First-principles data

harmonic transition-state theory on rev-vdW-DF2 run on elementary step MoOBr* + * → MoO* + Br* on Mo(110) (remark: this method missed its lab check on barriers) finished: log10 of the rate constant of the forward reaction in s⁻¹ at 200 °C = 9.4, log10 of the rate constant of the forward reaction in s⁻¹ at 300 °C = 10.0, log10 of the rate constant of the forward reaction in s⁻¹ at 400 °C = 10.4, log10 of the reverse rate coefficient in s⁻¹ per surface site at 300 °C, for unit coverages of the reacting species = 11.0
r2SCAN+rVV10 run on single Rh adatom at a B-type step on Rh(111) with Si in every other edge site (remark: this method missed its lab check on barriers; the slab's magnetism may be an artefact; the added element's arrangement is assumed) finished: E_d on the upper terrace (hop mechanism) = 0.188 eV, activation energy for adatom hopping along the foot of the step = 1.022 eV, E_hop for descent over the step (from the upper edge) = 0.323 eV, step-edge (Ehrlich–Schwoebel) barrier for interlayer hopping, descent saddle minus terrace saddle = -0.372 eV, step-descent barrier by exchange, from the upper step edge = 0.241 eV, ESB for descent by exchange (descent transition state relative to terrace transition state) = -0.454 eV
rev-vdW-DF2//r2SCAN+rVV10 run on bare TiN(100) slab, reaction [C6H6N]* + Ru(C6H6)(chd) → [C6H6N]Ru(C6H6)* + chd (Ru(C6H6)(chd) = (benzene)(1,3-cyclohexadiene)ruthenium) at a full inhibitor layer of aniline (bound by aniline → C6H6N* + ½ H2; 4.5 per nm²), less one molecule per cell,, surface cell area 1.78 nm² (remark: not checked against measurements; an unconfirmed saddle; its electronic state is in doubt) finished: energy of the transition state with respect to the separated reactants = 1.97 eV, activation energy E_a referenced to the adsorbed state = 2.57 eV
DFT (LDA) run on perovskite SrTiO3 with 1 Hf for Ti in 4 formula units, (001) film at +2% biaxial strain, space group P1, pseudocubic axes a ≤ b, single domain at 0 K and fixed strain (remark: the same calculation in r2SCAN+rVV10 missed its lab check; for one orientation of the dopants; seems to include a switch that may be irreversible; the cell is polar, so this may be a frozen ferroelectric's response; omits the quantum motion that keeps real SrTiO3 non-polar) finished: out-of-plane differential permittivity averaged over fields from −1 to +1 MV/cm = 143, out-of-plane polarization change ΔP_⊥ under a field of 1 MV/cm applied in the stiffer sense = 6.03 μC/cm², energy-storage density W at 1 MV/cm normal to the film in the stiffer sense = 2.72 J/cm³